{"formula": "CuNi", "sg": "#221", "case": "at p = 12 GPa", "xc": "WC", "Fermi velocity averaged over the Fermi surface [10⁵ m/s]": 2.180, "maximum atom-resolved spin moment [Bohr magnetons]": 0.136}
{"formula": "InBi", "sg": "Pmmn", "case": "-1% biaxial strain in the (001) plane", "xc": "DFT (PBEsol)", "remark": "doubtful", "Fermi velocity averaged over the Fermi surface [10⁵ m/s]": 10.01}
{"formula": "ZrN (zirconium(III) nitride)", "sg": "#194", "xc": "r2SCAN meta-GGA", "remark": "doubtful", "Fermi velocity averaged over the Fermi surface [10⁵ m/s]": 4.652}
{"formula": "Heusler Co2MnSb", "sg": "#225", "xc": "DFT (PBE)", "Fermi velocity averaged over the Fermi surface [10⁵ m/s]": 5.184, "maximum atom-resolved spin moment [Bohr magnetons]": 3.476, "Drude plasma energy ħω_p averaged over directions [eV]": 4.893, "directionally averaged resistivity–mean free path product [10⁻¹⁶ Ω m²]": 15.48}
{"formula": "Zn2SSe", "sg": "#166", "case": "same cell size and shape as Sn2SSe", "xc": "DFT (PBE)", "Fermi velocity averaged over the Fermi surface [10⁵ m/s]": 2.984}
{"formula": "IrMoSi", "sg": "#216", "case": "same cell size and shape as MoCoSi", "xc": "r2SCAN meta-GGA", "remark": "doubtful", "Fermi velocity averaged over the Fermi surface [10⁵ m/s]": 4.622}
{"formula": "hcp Ni", "sg": "P63/mmc", "case": "+1.6% uniaxial strain along [1-100]", "xc": "DFT-LDA", "remark": "doubtful", "Fermi velocity averaged over the Fermi surface [10⁵ m/s]": 1.959}
{"formula": "MoTiN2", "sg": "#164", "xc": "WC", "Fermi velocity averaged over the Fermi surface [10⁵ m/s]": 3.754}